DFT results

r2SCAN meta-GGA predicts that Zn in an interstitial position (Zn<sub>i</sub>) in L10 CoPt has a voltage for one added Zn atom of -0.69 V, a volume that one added Zn atom takes up of 21.1 Å³ and a change of the cell's net moment with one Zn atom added of 0.91 μB.
r2SCAN meta-GGA gives Ra<sub>2</sub>La<sub>2</sub>O<sub>5</sub> [Cmce, no. 64] a depth of the self-trapped hole's level of 1.41 eV and a hole self-trapping energy of 0.477 eV.